With PBEsol, we obtain for tetragonal ordered Mg0.5Zn0.5O in No. 115 (+3.6% shear deformation between [110] and [001]) a strain energy Es of 3.353 meV atom⁻¹ and a shearing stress of 2.547 GPa.

With PBEsol, we obtain for trigonal TiSiC2 in No. 156 ((0001) plane strained biaxially by +1%) a strain energy Es of 2.674 meV atom⁻¹ and an avg. in-plane stress (+ = tension) of 3.718 GPa.

With PBE, we obtain for trigonal ordered Ga0.5Al0.5P in No. 156 (uniaxial [1-100] strain of +1%) a strain energy Es of 0.828 meV atom⁻¹ and a σ_uniaxial (tensile > 0) of 1.267 GPa.

Calculations on triclinic ordered In1.25Ga0.75O3 in No. 1 ((001) plane strained biaxially by -1%) with PBE yield a strain energy Es of 1.728 meV atom⁻¹ and an avg. in-plane stress (+ = tension) of -2.285 GPa.

With PBEsol, we obtain for Au5Ag6In3 in P3m1 (-2.25% biaxial strain in the (0001) plane, other dimensions held) (remark: doubtful) a strain energy Es of 14.66 meV atom⁻¹.

Calculations on PtNiSi in F-43m (+1.5% biaxial strain in the (110) plane) with PBEsol (remark: doubtful) yield a strain energy Es of 3.987 meV atom⁻¹.

With PET-OMat-S+D3(BJ) (machine-learned potential), we obtain for trigonal Hf2ZrSe6 in No. 164 (+2.4% biaxial strain parallel to (0001), zero out-of-plane strain) a strain energy Es of 12.06 meV atom⁻¹ and an avg. in-plane stress (+ = tension) of 3.149 GPa.

Calculations on B1 InN (+1.5% [001] uniaxial strain, lateral dimensions fixed) with r2SCAN yield a strain energy Es of 2.245 meV atom⁻¹ and a σ_uniaxial (tensile > 0) of 4.015 GPa.

Calculations on tetragonal SrAl4 in No. 139 (uniaxial [001] strain of +3%) with PET-MAD-S 1.6 (machine-learned potential) yield a strain energy Es of 4.915 meV atom⁻¹ and a σ_uniaxial (tensile > 0) of 2.383 GPa.

Calculations on tetragonal BaSrHf2O6 in No. 123 (uniaxial [110] strain of +2%) with r2SCAN yield a strain energy Es of 4.355 meV atom⁻¹ and a σ_uniaxial (tensile > 0) of 5.132 GPa.

With MACE-MPA-0 (machine-learned potential), we obtain for CoNi2Cu3Sn2 in Pm (-1.5% uniaxial strain along [100]) a strain energy Es of 1.390 meV atom⁻¹ and a σ_uniaxial (tensile > 0) of -2.200 GPa.

Calculations on a 2D form of GaS (uniaxial strain εyy = -0.8%, y in-plane and ⊥ shortest lattice vector) with revPBE+D3(BJ) yield a strain energy Es of 0.497 meV atom⁻¹ and a σ2D (uniaxial, tensile positive) of -0.642 N/m.

With MACE-MPA-0 (machine-learned potential), we obtain for rhombohedral BiRuO3 in No. 161 ((0001) plane strained biaxially by +0.5%) a strain energy Es of 0.437 meV atom⁻¹ and an avg. in-plane stress (+ = tension) of 1.116 GPa.

With MACE-MPA-0 (machine-learned potential), we obtain for orthorhombic Mg3FeF8 in No. 65 (+3.6% shear deformation between [010] and [100]) a strain energy Es of 1.116 meV atom⁻¹ and a shearing stress of 0.841 GPa.

Calculations on BaSrIrO4 in I4mm (+1.5% shear strain between [110] and [001]) with MACE-MPA-0 (machine-learned potential) yield a strain energy Es of 0.442 meV atom⁻¹ and a shearing stress of 0.625 GPa.

With PBE+D3, we obtain for trigonal In4Te2SeS in No. 156 (+1% [11-20] uniaxial strain, lateral dimensions fixed) a strain energy Es of 0.524 meV atom⁻¹ and a σ_uniaxial (tensile > 0) of 0.538 GPa.

Calculations on tetragonal YNi2B2C in No. 139 ((110) plane strained biaxially by +3%) with MACE-MPA-0 (machine-learned potential) yield a strain energy Es of 20.67 meV atom⁻¹ and an avg. in-plane stress (+ = tension) of 9.604 GPa.

Calculations on NbBr4 in C2/m (+4.5% biaxial strain in the (100) plane, other dimensions held) with rev-vdW-DF2 yield a strain energy Es of 15.86 meV atom⁻¹ and an avg. in-plane stress (+ = tension) of 1.808 GPa.

Calculations on linnaeite (Co3S4) ((110) plane strained biaxially by -1.5%) with PET-MAD-S 1.6 (machine-learned potential) yield a strain energy Es of 3.643 meV atom⁻¹ and an avg. in-plane stress (+ = tension) of -2.894 GPa.

Calculations on rhombohedral ordered Sc0.6In0.4N in No. 166 ((0001) plane strained biaxially by +0.75%) with PBE yield a strain energy Es of 1.800 meV atom⁻¹ and an avg. in-plane stress (+ = tension) of 3.107 GPa.

With PET-OMat-S (machine-learned potential), we obtain for trigonal MoSiC2 in No. 156 (+2.4% biaxial strain parallel to (10-10), zero out-of-plane strain) a strain energy Es of 20.25 meV atom⁻¹ and an avg. in-plane stress (+ = tension) of 11.18 GPa.

Calculations on rhombohedral Ba2LaTaO6 in No. 148 (-2.25% [0001] uniaxial strain, lateral dimensions fixed) with PBE yield a strain energy Es of 4.994 meV atom⁻¹ and a σ_uniaxial (tensile > 0) of -4.088 GPa.

With SevenNet-0 (machine-learned potential), we obtain for BaPbTi2O6 in Pmm2 (+2% uniaxial strain along [001], other dimensions held) (remark: doubtful: it relaxed to a cell whose proportions differ from the given one's by over 8%) a strain energy Es of 0.368 meV atom⁻¹ and a σ_uniaxial (tensile > 0) of 0.412 GPa.

Calculations on cubic ordered Al0.75Sc0.25N in No. 215 (+1.6% [110] uniaxial strain, lateral dimensions fixed) with PBE yield a strain energy Es of 2.694 meV atom⁻¹ and a σ_uniaxial (tensile > 0) of 4.746 GPa.